Calculated properties

compound; case; theory; remark; isotropic ¹³⁷Ba hyperfine coupling a [MHz]; axial ¹³⁷Ba hyperfine coupling b (A∥ = a + 2b) [MHz]
baddeleyite-type HfO2; Ba–Ti complex (Ba_Hf–Ti_Hf), charge -1, spin 1/2, about C1 symmetry, nucleus: Ba with 8 O at 2.37 to 3.14 Å, part of the defect, 4.39 Å from the atom with the most spin; r2SCAN on HSE06 geometries; "this charge is never the stable one; the isotropic part lacks core polarization"; 55.6; 16.1